PBEsol on r2SCAN+rVV10 geometries predicts that a free-standing (111) film of 6 cation layers cut from monoclinic (P21/c) HfO2 (bare, doped with 1 Ti for Hf per 49 Å² cell, dopants in the second cation layer) (remark: the same calculation in r2SCAN+rVV10 missed its lab check) has a segregation energy, E(Ti at this site) − E(Ti at film center) of -0.129 eV per Ti.